Computed values

SSe₄Zn₅ (space group I-4m2) was studied in Stillinger-Weber (force field), where its lowest optical phonon at the zone centre (negative if imaginary) equals 61.13 cm⁻¹.
intermetallic RhPdZnAl (space group P4mm) (in the unit cell of RhPdZnGa) was studied in LDA, where its density of states within about 0.2 eV of the Fermi level equals 0.289 states/eV per atom and its mean Fermi velocity equals 6.135 10⁵ m/s.
Within HSE06+D3, CaClMgSb (space group R-3m) (in the unit cell of CaMgAsCl) is found to have a mean distance to the nearest neighbour of 2.716 Å and a mean distance from the Sb site to its 7 nearest neighbours of 2.912 Å.
potassium zinc antimonide (KZnSb) (space group P-6m2) was studied in GW (G0W0 from HSE06), where its theoretical smallest direct gap equals 1.544 eV.